Calculated properties

| Crystal | Space group | Method | Bulk modulus [GPa] |
|---|---|---|---|
| ZnBe₃₁O₃₂ | No. 119 | r²SCAN | 222 |
| Ga₄As₃N | No. 215 | r²SCAN | 88 |
| LiBa4IrW2O12 | P4/mmm | r2SCAN+U | 140 |
| Cs₂GeICl₃ | No. 62 | r2SCAN+rVV10 | 14 |
| Be₆GeO₈ | No. 121 | r²SCAN | 188 |
| K₃V₅O₁₄ | No. 2 | r2SCAN+rVV10 | 21 |
| CrMn₄Cu₂Al₅Si₆ | No. 99 | r²SCAN | 173 |
| Ra₃Bi₄O₁₂ | No. 123 | r²SCAN | 117 |
| TlSbSeS | No. 2 | r2SCAN+rVV10 | 23 |
| CuGa(CN)₄ | No. 215 | r2SCAN+D4 | 68 |
| BeBCN3 | P63/m | r²SCAN | 115 |
| Sc₂O | No. 141 | r²SCAN | 121 |